1. MgNi2Ga2 (No. 127): r2SCAN Ni 3d partial density of states at the Fermi level per eV per Ni atom 0.32, Ga 4s partial density of states at the Fermi level per eV per Ga atom 0.041, Ga 4p partial density of states at the Fermi level per eV per Ga atom 0.23
2. LaCo2Al3 (Cmcm): r2SCAN La 5d partial density of states at the Fermi level per eV per La atom 0.49, La 4f partial density of states at the Fermi level per eV per La atom 0.042, Co 3d partial density of states at the Fermi level per eV per Co atom 0.49, Al 3p partial density of states at the Fermi level per eV per Al atom 0.14
3. Cu6CoSnS8 (F-43m): r2SCAN Cu 3d partial density of states at the Fermi level per eV per Cu atom 0.69, Co 3d partial density of states at the Fermi level per eV per Co atom 1.02, Sn 5s partial density of states at the Fermi level per eV per Sn atom 0.008, Sn 5p partial density of states at the Fermi level per eV per Sn atom 0.037, S 3p partial density of states at the Fermi level per eV per S atom 0.69
4. HfRu3Ga2 (P-3m1): r2SCAN Hf 5d partial density of states at the Fermi level per eV per Hf atom 0.15, Ru 4d partial density of states at the Fermi level per eV per Ru atom 0.94, Ga 4s partial density of states at the Fermi level per eV per Ga atom 0.030, Ga 4p partial density of states at the Fermi level per eV per Ga atom 0.15
5. Y2ScNi (No. 62): r2SCAN Y 4d partial density of states at the Fermi level per eV per Y atom 1.00, Sc 3d partial density of states at the Fermi level per eV per Sc atom 1.18, Ni 3d partial density of states at the Fermi level per eV per Ni atom 0.38
6. Mg3Ir5Si2 (P4/mbm): r2SCAN Ir 5d partial density of states at the Fermi level per eV per Ir atom 0.36, Si 3p partial density of states at the Fermi level per eV per Si atom 0.16
7. La2Ni3SnGe4 (No. 115): r2SCAN La 5d partial density of states at the Fermi level per eV per La atom 0.35, La 4f partial density of states at the Fermi level per eV per La atom 0.072, Ni 3d partial density of states at the Fermi level per eV per Ni atom 0.44, Sn 5s partial density of states at the Fermi level per eV per Sn atom 0.035, Sn 5p partial density of states at the Fermi level per eV per Sn atom 0.13, Ge 4s partial density of states at the Fermi level per eV per Ge atom 0.040
8. Y2NiPd (No. 11): r2SCAN Y 4d partial density of states at the Fermi level per eV per Y atom 0.84, Ni 3d partial density of states at the Fermi level per eV per Ni atom 0.34, Pd 4d partial density of states at the Fermi level per eV per Pd atom 0.11